r²SCAN+rVV10 predicts that a top Al atom (originally bonded to 6 F) carrying 2 H (the surface has 2 F fewer) on α-AlF3(01-12) at the hexacoordinated surface site (lateral cell area of 1.92 nm²) has a Bader charge of the Al atom of 2.54 e, a total net charge on the ligands (Bader) of -1.51 e, an outward relaxation of the Al atom of 0.07 Å, a minimum Al-surface bond length of 1.85 Å and a no. of Al-surface bonds left of 4.